Simulation summary

1. SiC (P6<sub>3</sub>mc, hexagonal), substitutional Be on the Si site at the C core of the basal 90° Shockley partial dislocation, 4H polytype, Burgers vector 1/3⟨1-100⟩, line along ⟨11-20⟩, glide plane (0001), core structure: glide set, with the double-period reconstruction, one defect per 12.3 Å of line: dielectric-dependent r2SCAN hybrid on r2SCAN geometries (remark: the same calculation in r2SCAN missed its lab check in Si) binding energy to the dislocation (positive = attractive) for a mid-gap Fermi level, charge state -1 at the core and -2 in the bulk 0.65 eV